crystal; system; functional; remark; result
thermal ALD of NiSi on Ni/Si-terminated NiSi(111) from Ni(CH2CHCH2)Cp, then Si2Cl6, then H2; doses: 10 Pa for 2 s then 100 Pa for 10 s then 100 Pa for 10 s, with 5 s purges; a mean-field microkinetic model on RPBE//rev-vdW-DF2 (worse than guessing on published processes); "this model missed its lab check; the model has no sink for the precursor's carbon, so any that stays limits growth; no growth of NiSi, with solid C favoured; that may be false, as this functional puts deposition too far uphill"; "net Ni growth per cycle at 200 °C 0.00 atoms/nm²; net Si growth per cycle at 200 °C 0.00 atoms/nm²"
thermal ALD of NiSi2 on Si-terminated NiSi2(111) using Ni(CO)4 and then SiH4; doses: 10 Pa for 2 s then 100 Pa for 10 s, with 5 s purges; a mean-field microkinetic model on optB88-vdW//rev-vdW-DF2 (worse than guessing on published processes); "this model missed its lab check; growth from the precursor alone may be false; the model has no sink for the precursor's carbon, so any that stays limits growth; saturation is unsure, as dense layers rebuild the surface; no growth of NiSi2, with solid SiC favoured; that may be false, as this functional puts deposition too far uphill"; "net Ni growth per cycle at 100 °C 0.00 atoms/nm²; net Si growth per cycle at 100 °C 0.00 atoms/nm²"
thermal ALD of Ni2Si on Ni-terminated δ-Ni2Si(100) (axes b < a < c) from Ni(iPr-amd)2, then SiCl4, then H2; doses: 10 Pa for 2 s then 100 Pa for 10 s then 100 Pa for 10 s, with 5 s purges, iPr-amd: N,N'-diisopropylacetamidinate; a mean-field microkinetic model on r2SCAN+rVV10//rev-vdW-DF2 (worse than guessing on published processes); "this model missed its lab check; growth from the precursor alone may be false; the model has no sink for the precursor's carbon, so any that stays limits growth; unlimited, CVD-like growth from an endless supply of gas, with solid C favoured; the precursor alone deposits more if its residues can form a compound"; "net Ni growth per cycle at 300 °C 1.6 atoms/nm²; net Si growth per cycle at 300 °C 0.89 atoms/nm²"